{"compound": "monoclinic HfO₂", "system": "Ti atom occupying a Hf lattice site complexed with a Zr atom occupying a Hf lattice site, defect charge +1, electron spin 1/2, point symmetry ~C1", "method": "HSE06", "total net spin on hafnium atoms [electrons]": -0.02, "total net spin on oxygen atoms [electrons]": 1.06, "total net spin on titanium atoms [electrons]": -0.04, "total net spin on zirconium atoms [electrons]": -0.01}